According to DFT-r2SCAN, an O atom (bonded to 3 Ga; 3.40 Å from the defect) at interstitial H (charge -1; as H on metal; nearest metals Ga at 1.6 Å, In at 2.2 Å, Ga at 3.0 Å, Zn at 3.0 Å and Ga at 3.3 Å) in amorphous mixed oxide of indium, gallium and zinc in the atomic proportions 2:3:1 (remark: such values missed their lab check; a learned potential made the glass; usually not the lowest form at this charge; includes a lasting rearrangement of the glass) has a nuclear quadrupole coupling constant C_Q of ¹⁷O of 5.63 MHz and an EFG asymmetry parameter η of 0.21.

At the LAK on r2SCAN geometries level, an O atom (bonded to 1 In, 1 Ga and 1 Zn; 3.74 Å from the defect) at interstitial H (charge -1; as H on metal; nearest metals Ga at 1.6 Å, Ga at 1.7 Å, Ga at 2.9 Å, Ga at 3.1 Å and Ga at 3.2 Å) in amorphous mixed oxide of indium, gallium and zinc in the atomic proportions 1:4:1 (remark: such values missed their lab check; a learned potential made the glass; usually not the lowest form at this charge; the sign means little, as η is near 1) shows a nuclear quadrupole coupling constant C_Q of ¹⁷O of -4.61 MHz.

At the HSE06 on r2SCAN geometries level, an O atom (bonded to 3 Ga; to 4 Ga without the defect; 3.29 Å from the defect) at an O vacancy (charge +2; the missing O was bonded to 1 Ga and 2 Zn; nearest metals Ga at 1.8 Å, Zn at 2.1 Å, Zn at 2.2 Å, Ga at 3.2 Å and Zn at 3.5 Å) in amorphous GaZnO_x (Ga/Zn = 1/1) (remark: such values missed their lab check; a learned potential made the glass) shows a nuclear quadrupole coupling constant C_Q of ¹⁷O of 4.69 MHz.

At the LAK on r2SCAN geometries level, an O atom (bonded to 2 Ga and 1 Zn; 3.80 Å from the defect) at an O vacancy (charge +2; the missing O was bonded to 3 Ga; nearest metals Ga at 2.2 Å, Ga at 2.2 Å, Ga at 2.8 Å, Ga at 3.3 Å and Zn at 3.4 Å) in amorphous GaZnO_x (Ga/Zn = 2/1) (remark: such values missed their lab check; a learned potential made the glass; includes a lasting rearrangement of the glass; the sign means little, as η is near 1) shows a nuclear quadrupole coupling constant C_Q of ¹⁷O of -4.24 MHz.

At the DFT-r2SCAN level, an O atom (neighbours Ga at 1.83 Å (which has 4 O), Ga at 1.93 Å (5 O), Ga at 1.99 Å (5 O); 2.71 Å from the defect) at an O vacancy (charge +2; the missing O was bonded to 1 In and 2 Ga; nearest metals In at 2.0 Å, Ga at 2.7 Å, Ga at 3.0 Å, Ga at 3.2 Å and Ga at 3.7 Å) in reduced-density amorphous InGaZnO₄ (ρ = 4.75 g cm⁻³) (remark: such values missed their lab check; a learned potential made the glass; includes a lasting rearrangement of the glass) shows a nuclear quadrupole coupling constant C_Q of ¹⁷O of 3.72 MHz and an EFG asymmetry parameter η of 0.68.

At the HSE06 on r2SCAN geometries level, an O atom (bonded to 1 In and 2 Ga at 1.86 to 2.18 Å) in amorphous In-Ga oxide (In:Ga = 1:1) (defect-free, quenched sample 3) (remark: such values missed their lab check; a learned potential made the glass) shows a nuclear quadrupole coupling constant C_Q of ¹⁷O of 5.89 MHz.

At the HSE06 on r2SCAN geometries level, an O atom (bonded to 1 In and 3 Zn; 3.00 Å from the defect) at interstitial H (charge +1; as a hydroxyl; nearest metals Zn at 2.3 Å, Zn at 2.4 Å, Zn at 2.4 Å, Zn at 2.6 Å and Zn at 2.6 Å) in amorphous InZnO_x (In/Zn = 1/3) (remark: such values missed their lab check; a learned potential made the glass) shows a nuclear quadrupole coupling constant C_Q of ¹⁷O of 1.41 MHz.

At the DFT-r2SCAN level, an O atom (bonded to 1 In and 3 Zn at 1.94 to 2.13 Å) in amorphous mixed oxide of indium, gallium and zinc in the atomic proportions 1:1:4 (quenched sample no. 4, free of defects) (remark: such values missed their lab check; a learned potential made the glass) shows a nuclear quadrupole coupling constant C_Q of ¹⁷O of -3.26 MHz and an EFG asymmetry parameter η of 0.84.

At the LAK on r2SCAN geometries level, an O atom (bonded to 1 Ga and 3 Zn; to 1 In, 1 Ga and 2 Zn without the defect; 1.94 Å from the defect) at an O vacancy holding two H (charge +2; as one H on metal and a hydroxyl; the missing O was bonded to 1 In and 3 Zn; nearest metals Zn at 1.7 Å, Zn at 2.2 Å, Zn at 2.2 Å, In at 2.5 Å and Zn at 3.0 Å) in amorphous mixed oxide of indium, gallium and zinc in the atomic proportions 2:1:3 (remark: such values missed their lab check; a learned potential made the glass) shows a nuclear quadrupole coupling constant C_Q of ¹⁷O of 2.12 MHz.

At the HSE06 on r2SCAN geometries level, an O atom (bonded to 3 In and 1 Zn; 2.95 Å from the defect) at an O vacancy holding two H (charge +2; as one H on metal and a hydroxyl; the missing O was bonded to 4 In; nearest metals In at 2.0 Å, In at 2.1 Å, In at 2.4 Å, In at 2.6 Å and In at 3.5 Å) in amorphous InZnO_x (In/Zn = 1/1) (remark: such values missed their lab check; a learned potential made the glass) shows a nuclear quadrupole coupling constant C_Q of ¹⁷O of 1.15 MHz.

According to DFT-r2SCAN, an O atom (bonded to 2 In, 1 Ga and 1 Zn; 4.00 Å from the defect) at an O vacancy holding one H (charge +1; as H on metal; the missing O was bonded to 2 In and 1 Ga; nearest metals In at 2.0 Å, In at 2.1 Å, Ga at 3.0 Å, In at 3.3 Å and Zn at 3.3 Å) in amorphous In-Ga-Zn oxide (In:Ga:Zn = 1:2:1) (remark: such values missed their lab check; a learned potential made the glass) has a nuclear quadrupole coupling constant C_Q of ¹⁷O of -3.28 MHz and an EFG asymmetry parameter η of 0.68.

According to HSE06 on r2SCAN geometries, an O atom (bonded to 4 Ga at 1.89 to 2.11 Å) in amorphous GaZnO_x (Ga/Zn = 5/1) (quenched sample no. 2, free of defects) (remark: such values missed their lab check; a learned potential made the glass) has a nuclear quadrupole coupling constant C_Q of ¹⁷O of 2.82 MHz.

At the DFT-r2SCAN level, an O atom (bonded to 2 In and 2 Zn; 3.68 Å from the defect) at an O vacancy holding one H (charge -1; as H on metal; the missing O was bonded to 2 In, 1 Ga and 1 Zn; nearest metals Zn at 1.8 Å, In at 1.8 Å, Zn at 2.5 Å, In at 2.7 Å and In at 3.5 Å) in amorphous In-Ga-Zn oxide (In:Ga:Zn = 4:1:1) (remark: such values missed their lab check; a learned potential made the glass; it may ionize in a larger cell; metals trap two of the electrons, and in HSE06 such forms are almost never as stable as charge +1) shows a nuclear quadrupole coupling constant C_Q of ¹⁷O of 1.92 MHz and an EFG asymmetry parameter η of 0.40.

According to LAK on r2SCAN geometries, an O atom (bonded to 2 In and 1 Ga; 3.32 Å from the defect) at an O vacancy holding one H (charge -1; as H on metal; the missing O was bonded to 3 In and 1 Ga; nearest metals Ga at 1.3 Å, In at 1.7 Å, In at 2.6 Å, In at 2.6 Å and In at 3.7 Å) in amorphous InGaO_x (In/Ga = 3/1) (remark: such values missed their lab check; a learned potential made the glass; metals trap two of the electrons, and in HSE06 such forms are almost never as stable as charge +1) has a nuclear quadrupole coupling constant C_Q of ¹⁷O of 4.24 MHz.

At the DFT-r2SCAN level, an O atom (bonded to 3 Ga; 2.12 Å from the defect) at an O vacancy (charge +2; the missing O was bonded to 1 In and 2 Ga; nearest metals In at 1.9 Å, Ga at 2.0 Å, Ga at 2.1 Å, In at 3.3 Å and In at 3.4 Å) in amorphous InGaO_x (In/Ga = 1/2) (remark: such values missed their lab check; a learned potential made the glass; includes a lasting rearrangement of the glass; the sign means little, as η is near 1) shows a nuclear quadrupole coupling constant C_Q of ¹⁷O of 4.10 MHz and an EFG asymmetry parameter η of 0.96.

At the HSE06 on r2SCAN geometries level, an O atom (of a hydroxyl; neighbours Ga at 1.89 Å (which has 3 O), Ga at 1.95 Å (4 O); H at 0.988 Å; 0.99 Å from the defect) at an O vacancy holding two H (charge +2; as one H on metal and a hydroxyl; the missing O was bonded to 1 Ga and 3 Zn; nearest metals Ga at 1.7 Å, Zn at 2.0 Å, Zn at 2.1 Å, Zn at 2.4 Å and Ga at 3.3 Å) in amorphous mixed oxide of indium, gallium and zinc in the atomic proportions 1:3:6 (remark: such values missed their lab check; a learned potential made the glass; includes a lasting rearrangement of the glass) shows a nuclear quadrupole coupling constant C_Q of ¹⁷O of 7.16 MHz and an EFG asymmetry parameter η of 0.40.